Computed values

[DFT-r2SCAN] HfO2 (P21/c), P migration by the interstitial mechanism, monoclinic, charge -1: 2D migration barrier in the (1 0 0) plane = 1.57 eV, 3D migration energy E_m (upper bound) = 2.51 eV
[DFT-r2SCAN] Y2O3 (Ia-3), Ca migration by the vacancy mechanism, bixbyite, on Y's site, paired with a vacancy of Y, charge -4 (remark: The guest and the vacancy have formal charges of one sign, so they may repel, and be kept together only by the definition): 3D migration energy barrier E_m = 2.58 eV, highest TS energy among impurity hops = 2.26 eV
[RPA+ on r2SCAN's orbitals] orthorhombic Si2N2O, F diffusing interstitially, singly negative (remark: this method missed its lab check): E_m along [0 0 1] = 1.00 eV
[DFT-HSE06] SnO2 (P42/mnm), Cl migration by the vacancy mechanism, rutile, on O's site, paired with a vacancy of O, charge +3: 3D migration energy barrier E_m = 1.86 eV, highest TS energy among impurity hops = 1.33 eV
[DFT-HSE06] zinc-blende BN, Au diffusing interstitially, singly negative (remark: this method missed its lab check): energy barrier for migration in three dimensions = 5.78 eV
[DFT-HSE06] 3C-SiC (F-43m, #216), Co diffusing interstitially, net charge 0, unpaired electrons: 1: 3D migration energy barrier E_m = 2.37 eV
[DFT-HSE06] ZrSiO4, Ni migration by the interstitial mechanism, zircon-type, charge 0 (remark: this method missed its lab check): E_m along [0 0 1] = 0.03 eV
[DFT-HSE06] β-Ga2O3, Mn diffusing interstitially, doubly positive, unpaired electrons: 5 (remark: this method missed its lab check): E_m along [0 1 0] = 0.70 eV
[DFT-HSE06] zircon-type HfSiO4 (I41/amd, #141), Zr diffusing interstitially, doubly positive: E_m along [0 0 1] = 0.27 eV
[HSE06 on a learned potential's paths] calciotantite (Ta4CaO11), Ca diffusing interstitially, ion charge: 2, path: the easiest: activation energy for migration = 1.66 eV
[RPA+ on HSE06's orbitals] rhombohedral TaLiO3, vacancy-mediated Li self-diffusion, singly negative (remark: not checked against measurements): migration energy for a nearest-neighbour jump of 3.75 Å = 1.36 eV
[DFT-r2SCAN] orthorhombic NiSi (Pnma, #62), Ru–vacancy pair moving on the Ni sublattice: E_m along [1 0 0] = 2.96 eV, highest TS energy among impurity hops = 2.96 eV, 3D migration energy E_m (upper bound) = 2.96 eV
[DFT-HSE06] fluorite-type CaF2 (Fm-3m, #225), Cr diffusing interstitially, triply positive, unpaired electrons: 3: 3D migration energy barrier E_m = 2.06 eV
[RPA+ on HSE06's orbitals] Ge, Zn diffusing interstitially, doubly positive (remark: The program warned of gap_may_close): energy barrier for migration in three dimensions = 0.24 eV
[DFT-r2SCAN] CdTe, W diffusing interstitially, singly positive, unpaired electrons: 3 (remark: The search reached its limit of time before it had tried every likely hop, so a lower path is likelier than usual; If the spin changes on the way, to 5 unpaired electrons, the barrier in r2SCAN could be as low as 0.75 eV): 3D migration energy barrier E_m = 0.88 eV
[HSE06 on a learned potential's paths] Sr3As4 (Fdd2, #43), vacancy-mediated Sr self-diffusion, path: the easiest: activation energy for migration = 0.92 eV